Q: What does DFT (r2SCAN) give for AgBI4 (Cc)?
A: The net magnetization is 0.00 μB per atom.

Q: What does DFT (PBE) give for PtSnZr (P6_3mc)?
A: The net magnetization is 0.00 μB per atom.

Q: What does DFT (r2SCAN) give for Ir2LuPa (Amm2)?
A: The net magnetization is 0.00 μB per atom.

Task: estimate the r²SCAN+D4 result for (C5H10PN)(CH2PN) (P1).
Answer: net magnetization 0.00 μB per atom

Task: estimate the r²SCAN+rVV10 result for GaGeK (P6_3/mmc).
Answer: net magnetization 0.00 μB per atom

Q: What does DFT (PBE) give for LaMnNi4 (P6/mmm)?
A: The net magnetization is 0.00 μB per atom.

Task: estimate the DFT (r2SCAN) result for CFe6Mn2 (Fm-3m).
Answer: net magnetization 0.26 μB per atom

Q: What does r²SCAN+rVV10 give for AsMn2RbS (Pnma)?
A: The net magnetization is 0.00 μB per atom.

Q: What does DFT (r2SCAN) give for Cs2KO4Rb (C2)?
A: The net magnetization is 0.00 μB per atom.

Q: What does rev-vdW-DF2 give for GeIBr2 (C2/m)?
A: The net magnetization is 0.00 μB per atom.

Task: estimate the DFT (r2SCAN) result for Ca5Lu4O11 (C2/m).
Answer: net magnetization 0.00 μB per atom

Task: estimate the r²SCAN+rVV10 result for Y6C2I7 (C2/m).
Answer: net magnetization 0.05 μB per atom

Q: What does r²SCAN+U give for GeO4V (Cc) (remark: the magnetic order is undecided)?
A: The net magnetization is 0.17 μB per atom.

Task: estimate the DFT (r2SCAN) result for NO3Y3 (Pm-3m).
Answer: net magnetization 0.00 μB per atom

Task: estimate the DFT (PBE) result for Ga3Pd7 (C2/m).
Answer: net magnetization 0.00 μB per atom

Q: What does DFT (r2SCAN) give for La2Rh15In2 (R-3m)?
A: The net magnetization is 0.00 μB per atom.

Task: estimate the DFT (r2SCAN) result for BiPbRh4Sb2 (Pm).
Answer: net magnetization 0.00 μB per atom

Task: estimate the DFT (PBE) result for MnO6TaW (P4_2nm).
Answer: net magnetization 0.00 μB per atom

Q: What does DFT (r2SCAN) give for Nb2AgC (P63/mmc)?
A: The net magnetization is 0.00 μB per atom.

Task: estimate the r²SCAN+rVV10 result for As3BiSi6 (P-3m1).
Answer: net magnetization 0.00 μB per atom

Q: What does r²SCAN+rVV10 give for Br3H (P2_1)?
A: The net magnetization is 0.00 μB per atom.

Task: estimate the DFT (r2SCAN) result for GaNaSn5 (C2).
Answer: net magnetization 0.00 μB per atom

Q: What does DFT (PBE) give for LiBeN (P213)?
A: The net magnetization is 0.00 μB per atom.

Task: estimate the DFT (PBE) result for OsTa (Cmcm).
Answer: net magnetization 0.00 μB per atom

Task: estimate the DFT (r2SCAN) result for Ga3Pt4Zn5 (P-43m).
Answer: net magnetization 0.00 μB per atom

Q: What does DFT (r2SCAN) give for TaPb6SnSe2 (P-3m1)?
A: The net magnetization is 0.00 μB per atom.

Q: What does DFT (r2SCAN) give for EuPdTl2 (Cmcm)?
A: The net magnetization is 1.77 μB per atom.

Q: What does DFT (r2SCAN) give for Ag2Li2SiTe4 (I-42m)?
A: The net magnetization is 0.00 μB per atom.

Task: estimate the r²SCAN+U+rVV10 result for Br2Cl2NbV (P-1).
Answer: net magnetization 0.00 μB per atom

Task: estimate the DFT (PBE) result for MnO4U (Imma).
Answer: net magnetization 0.83 μB per atom

Q: What does DFT (r2SCAN) give for CdF6K2Mg (P4/mmm)?
A: The net magnetization is 0.00 μB per atom.

Q: What does DFT (PBE) give for O7P2V (Cm)?
A: The net magnetization is 0.00 μB per atom.